Compound & Symmetry & Method & Remark & Formation energy [eV/atom] & experimental value \\
\hline
Hg$_3$AsI$_3$ & Pm & DFT-PBEsol & - & -0.31 & - \\
HfZrTaTe$_6$ & P3m1 & r²SCAN+D3(BJ) & - & -0.79 & - \\
PbZn$_4$Se$_2$Te$_3$ & I$\bar{4}$m2 & AM05 & doubtful: it includes the strain energy of another functional's geometry & -0.31 & - \\
PbB2ZrO6 & R-3 & MACE-MPA-0 (machine-learned potential) & - & -2.65 & - \\
AgBiTe$_2$ & R3m & optPBE-vdW & - & -0.02 & - \\
AlHf$_2$NbO$_8$ & I$\bar{4}$m2 & DFT (LDA) & doubtful: it includes the strain energy of another functional's geometry & -3.43 & - \\
Au$_3$NbSeTe$_3$ & R3m & DFT-PBEsol & - & -0.25 & - \\
MnPtCoAl & F$\bar{4}$3m & DFT (LDA) & - & -0.43 & - \\
WAg$_5$Zn$_4$ & P4/mmm & DFT-HSE06 & - & 0.15 & - \\
ZrNbZn$_6$ & Amm2 & r²SCAN+SOC & doubtful: it includes the strain energy of another functional's geometry & -0.23 & - \\
NbV$_2$Si & Ama2 & DFT-PBEsol & - & -0.43 & - \\
Au$_3$Ge & Pm$\bar{3}$m & DFT-r2SCAN & - & 0.17 & - \\
Ga$_3$Al$_5$N$_7$P & P3m1 & LAK & doubtful: it includes the strain energy of another functional's geometry & -1.03 & - \\
Fe$_2$CoGe & P4/mmm & RPA@PBEsol & doubtful: it includes the strain energy of another functional's geometry & -0.09 & - \\
TaNb$_6$WC$_4$ & P3m1 & r²SCAN+SOC & doubtful: it includes the strain energy of another functional's geometry & -0.57 & - \\
Pb2AlTaO6 & P4/mmm & DFT-HSE06 & doubtful: it includes the strain energy of another functional's geometry & -2.27 & - \\
Hf3Cr5 & Cmmm & PET-OMat-S (machine-learned potential) & - & 0.20 & - \\
HgTe & F$\bar{4}$3m & AM05 & - & -0.18 & formation enthalpy = -32.2 kJ/mol (cubic, 298 K) \\
Cr$_3$Si & Fm$\bar{3}$m & revTPSS & doubtful & -0.23 & Cr3Si (Pm-3n): formation enthalpy = -30 kcal/mol, or -0.325 eV/atom (298 K) \\
Ni2CoAl3 & Cmmm & DFT-r2SCAN & - & -0.63 & - \\
WSnSSe$_2$Te & P3m1 & rev-vdW-DF2 & - & -0.18 & - \\
IrGeTe4 & P2/m & DFT-HSE06 & doubtful: it includes the strain energy of another functional's geometry & -0.23 & - \\
HgPbTe$_2$ & P$\bar{4}$m2 & r²SCAN+rVV10 & - & -0.13 & - \\
MnSi & Pm-3m & DFT (LDA) & - & -0.46 & MnSi (P213): formation enthalpy = -14.48 kcal/mol (298 K) \\